At the ωB97M-V//r²SCAN+rVV10 level, the ligand transfer F* + BCl3 → Cl* + BFCl2, which hands Cl to a top Ca atom (originally bonded to 7 F) on CaF2(111) (1.52 nm² cell) (remark: r2SCAN+rVV10 missed its lab check on barriers; a lower path may exist; a more strongly bound state lies off this path; the saddle may be that of another motion) shows an overall activation energy with desorption included, taken as the largest climb from any state to a later one of 0.51 eV. At the rev-vdW-DF2 level, the band of the O-H stretch of OH bonded to Si (one mode per cell) at the reacting site after the step O-H* + O-MoO2Cl* → (O)2MoO2* + HCl (earlier: MoO2Cl2 binds at O-H and loses Cl as HCl) on Si(100)-(2×1) with coadsorbed OH and H (one pair per dimer, all OH along one edge of the dimer row) (simulation cell of 1.2 nm²) (remark: the product may have lower forms) shows a d_avg of the bonds involved in the stretching mode of 0.973 Å. According to rev-vdW-DF2, Ru(Me-amd)2(CO)2 adsorbed on Ru(0001) (Me-amd: N,N'-dimethylacetamidinate) (remark: this method missed its lab check) has a surface binding energy of the adsorbate, E_b (negative if bound) of -4.72 eV and a formation energy relative to Ru(s), CH₄(g), NH₃(g), H₂O(g) and H₂(g) of 8.43 eV. At the RPBE//r²SCAN+rVV10 level, the etch step (*Ge)2(*GeH)GeCl + HF(g) → (*Ge)2GeClF + *GeH2 (HF breaking the Ge-Ge dimer bond) on hydrogen-passivated Ge(100)-2×1 surface with one hydrogen atom on each dimer atom (in-plane cell area of 1.28 nm²) (remark: not checked against measurements) shows a reactant adsorption energy (negative if bound) of -0.11 eV and a product energy relative to the separated reactants of 0.09 eV. According to rev-vdW-DF2, iPr-amd adsorbed on Al-terminated NiAl(100) (iPr-amd: N,N'-diisopropylacetamidinate) (remark: this method missed its lab check) has a reaction energy to form it from the gases CH₄, NH₃ and H₂ of 3.96 eV. At the rev-vdW-DF2 level, the reaction MoO2(acac)2(g) + 6 SiH4(g) → Mo(s) + 2 CH2CCHCCH(g) + 6 SiO(g) + 15 H2(g) (acac: acetylacetonate) (remark: this method missed its lab check, putting depositions too far uphill) shows a ΔE_el for the reaction of 16.30 eV, a free energy of reaction, ΔG_r, at 200 °C and a partial pressure of 1 bar for each gas of 4.28 eV, a free energy of reaction, ΔG_r, at 300 °C and a partial pressure of 1 bar for each gas of 2.10 eV and a free energy of reaction, ΔG_r, at 400 °C and a partial pressure of 1 bar for each gas of -0.10 eV. At the r²SCAN+rVV10 level, an antipolar Pbca HfO₂ (211) slab in vacuum (5 cation layers) (HF adsorbed on both surfaces at 3 per 89 Å² each, indexed to lattice parameters 10.0, 5.2 and 5.0 Å) (remark: not checked against measurements) shows a tensile surface stress along the 7.25 Å in-plane lattice vector (compression negative) of 2.22 N/m, a transverse surface stress (90° to the 7.25 Å cell axis, tensile > 0) of 2.44 N/m and an absolute value of the shear surface stress τ_xy with x parallel to the 7.25 Å lattice vector of 0.38 N/m. At the r²SCAN ΔSCF on r²SCAN+rVV10 geometries level, a C atom (bonded to O and 2 C; one of 2 alike) of intact adsorbed acetylacetone (enol) on pristine α-Al₂O₃(1-102) (surface coverage 0.82 nm⁻²) (remark: not checked against measurements; at best metastable, as a reacted form is lower; less sure, as electrons probably drifted into a level that the hole pulls down) shows a core-level C 1s binding-energy shift relative to C bonded to O and 2 C in gaseous Hacac, C-O 1.25 Å, C-C 1.43 to 1.50 Å of 0.36 eV and a final-state (screening) part of the C 1s shift (relative to C bonded to O and 2 C in gaseous Hacac, C-O 1.25 Å, C-C 1.43 to 1.50 Å) of -1.45 eV.